HSE06 hybrid DFT predicts that CaGa2Se4 (I-4) has a calculated smallest valence-to-conduction band separation at the same k-point of 3.24 eV.
r2SCAN meta-GGA predicts that Th<sub>2</sub>Pt<sub>2</sub>Sn (Cmmm) has a mean atomic volume of 24 A^3/atom.
r2SCAN+U+rVV10 predicts that CoMn2O4 (I41/amd) has an enthalpy of formation of -1.8 eV/atom.
DFT (PBE) gives KNaBe2N2 (Aea2) a calculated smallest valence-to-conduction band separation at the same k-point of 0.62 eV.